compound & symmetry & case & method & remark & result \\
\hline
SnSb3 & R-3m & (0001) surface, 11.0 Å film & HSE & doubtful: it includes the strain energy of another functional's geometry & surface energy 0.24 J/m² \\
cubic Rb2CaNiF6 & Fm-3m & neutral F-site vacancy (V_F), 30-atom cell, from the pure elements & HSE & doubtful: it includes the strain energy of another functional's geometry & formation energy 5.81 eV \\
RbKNaSb & F-43m & - & HSE & - & calculated smallest direct gap 1.274 eV; hole mass (harmonic mean over directions) 0.348 m_e \\
rhombohedral Au2Cu3InSn6 & R-3 & - & r²SCAN & - & density of states within about 0.4 eV of the Fermi level 0.367 states/eV per atom \\
PbAtI & Cm & - & rVV10 & - & shear modulus (Hill average) 7.09 GPa; Young's modulus (Hill average) 18.66 GPa; highest zone-centre vibration of the computed cell 114.2 cm⁻¹; energy of mixing from PbAt2 and PbI2 in the P63mc structure 0.551 meV/atom; Poisson's ratio (Hill average) 0.316; hole mass (harmonic mean over directions) 0.500 m_e \\
tetragonal YPt3As & I4mm & - & MACE-MPA-0 (machine-learned potential) & - & lowest optical phonon at the zone centre (negative if imaginary) 68.36 cm⁻¹ \\
tetragonal Nb7Au & P4/mmm & Sc incorporated on the Nb sublattice (Sc_Nb) (site 3 of 3), 1 in 28 & SOGGA & - & substitution energy 0.11 eV \\
orthorhombic Ni2AuZn & Pmmn & (100) face, 6.4 Å film & GAM & doubtful: it includes the strain energy of another functional's geometry & surface energy 1.23 J/m² \\
tetragonal La2Ir4CuGa3 & P-4m2 & neutral La-on-Ga antisite defect (La_Ga) (4-fold site), 30-atom cell, from the pure elements & N12 & doubtful: it includes the strain energy of another functional's geometry & formation energy 0.67 eV \\
monoclinic ScInGaN3 & C2/m & Al incorporated on the Ga sublattice (Al_Ga) (site 1 of 2), 1 in 4 & r²SCAN & - & lattice constant a 16.37 Å; lattice constant b 3.168 Å; lattice constant c 5.408 Å; mean distance from the doped site to its 6 nearest neighbours 2.133 Å; change in volume per atom -0.813 % \\
Yb2FeS4 thiospinel & - & - & GGA-PBEsol & - & largest spin moment on one atom 3.288 μB \\
rhombohedral CdGa4Bi4S & R3m & (010) face, 6.6 Å film & HSE & - & calculated band gap 0.69 eV \\
trigonal IrAg2CuAl4 & P3m1 & (11-20) face, 6.3 Å film & HSE & doubtful: it includes the strain energy of another functional's geometry & surface energy 1.31 J/m² \\
cubic MgAgBi & F-43m & (110) face, 11.7 Å film & HSEsol & doubtful: it includes the strain energy of another functional's geometry & surface energy 0.61 J/m² \\
monoclinic TiPt3Se8 & P2/m & - & r²SCAN+D3(BJ) & - & formation energy -0.61 eV per atom \\
MnS2O6F2 & P-3 & - & mTASK & - & calculated band gap 6.71 eV \\